Simulation summary

Task: estimate the DFT-r2SCAN result for a (110)-oriented MgYNiCu surface [F-43m] (9.2 Å film).
Answer: work function 3.0 eV